{"formula": "Ca2Au3InGa4", "sg": "P-4m2, No. 115", "xc": "PBEsol", "mean density of states in a window of roughly ±0.4 eV centred on E_F [states/eV per atom]": 0.381}
{"formula": "IrGe2", "sg": "Fm-3m, No. 225", "xc": "r2SCAN+SOC", "mean density of states in a window of roughly ±0.4 eV centred on E_F [states/eV per atom]": 0.415}
{"formula": "Sr4Mg3", "sg": "Cmmm, No. 65", "case": "point defect Ag_Mg, 1 of 12 replaced", "xc": "r²SCAN", "mean density of states in a window of roughly ±0.4 eV centred on E_F [states/eV per atom]": 1.007}
{"formula": "Mg2AuZn3", "sg": "R-3m, No. 166", "xc": "r2SCAN+SOC", "mean density of states in a window of roughly ±0.4 eV centred on E_F [states/eV per atom]": 0.231}
{"formula": "Sc5Sn3", "sg": "P63/mcm, No. 193", "case": "point defect Ga_Sn, 1 of 12 replaced", "xc": "HSE06", "mean density of states in a window of roughly ±0.4 eV centred on E_F [states/eV per atom]": 0.466}
{"formula": "ZrVNi", "sg": "Amm2, No. 38", "case": "point defect Va_Zr^{×} (next to 5 Ni, 7 V and 4 Zr), cell size N_atoms = 36", "xc": "r2SCAN+rVV10", "mean density of states in a window of roughly ±0.4 eV centred on E_F [states/eV per atom]": 1.107}
{"formula": "Cr3Ir", "sg": "Pm-3n, No. 223", "case": "point defect W_Ir, 1 of 8 replaced", "xc": "LDA", "mean density of states in a window of roughly ±0.4 eV centred on E_F [states/eV per atom]": 1.325}
{"formula": "In2BiSbS4", "sg": "P2/m", "xc": "r²SCAN", "mean density of states in a window of roughly ±0.4 eV centred on E_F [states/eV per atom]": 0.155, "ΔE_mix vs. R-3m InBiS2 and R-3m InSbS2 [meV/atom]": -1.412}
{"formula": "Pt8Ga", "sg": "I4/mmm", "case": "Ni substituting for Pt (next to 2 Ga and 10 Pt), 1 in 24", "xc": "r²SCAN", "mean density of states in a window of roughly ±0.4 eV centred on E_F [states/eV per atom]": 0.863, "spin polarization around the Fermi energy [%]": -8.26, "largest local spin magnetic moment μ_spin [Bohr magnetons]": 1.120}
{"formula": "Sc5Co2Te", "sg": "Fmmm, No. 69", "case": "point defect Bi_Sc (4-fold site), 1 of 20 replaced", "xc": "HSE06", "mean density of states in a window of roughly ±0.4 eV centred on E_F [states/eV per atom]": 0.557}
{"formula": "Sc5Se4S", "sg": "I4/m, No. 87", "xc": "LDA", "remark": "doubtful: the average over energy may be far from the value at the Fermi level itself, and can even change the other way", "mean density of states in a window of roughly ±0.4 eV centred on E_F [states/eV per atom]": 0.530}
{"formula": "Y2Ir4GaGe3", "sg": "P-4m2, No. 115", "case": "point defect Va_Ge^{×} (4-fold site), cell size N_atoms = 30", "xc": "HSE06", "mean density of states in a window of roughly ±0.4 eV centred on E_F [states/eV per atom]": 0.340}
{"formula": "cubic perovskite strontium ferrate(IV)", "sg": "Pm-3m, No. 221", "xc": "r²SCAN", "mean density of states in a window of roughly ±0.4 eV centred on E_F [states/eV per atom]": 0.176, "spin polarization around the Fermi energy [%]": 11.50, "largest local spin magnetic moment μ_spin [Bohr magnetons]": 3.291, "observed": "ordered moment 2.7 μB (perovskite, for Fe, 77 K, helical spin structure)"}
{"formula": "Ta2NbMoB4", "sg": "Amm2, No. 38", "case": "point defect Va_B^{×} (site 1 of 3), cell size N_atoms = 24", "xc": "r2SCAN+SOC", "mean density of states in a window of roughly ±0.4 eV centred on E_F [states/eV per atom]": 0.256}
{"formula": "NbNiSn", "sg": "P63/mmc", "xc": "LDA", "mean density of states in a window of roughly ±0.4 eV centred on E_F [states/eV per atom]": 0.892}
{"formula": "TaWSSe3", "sg": "Cm, No. 8", "case": "point defect Br_Se (site 1 of 6), 1 of 12 replaced", "xc": "HSE06+D3(BJ)", "mean density of states in a window of roughly ±0.4 eV centred on E_F [states/eV per atom]": 0.172}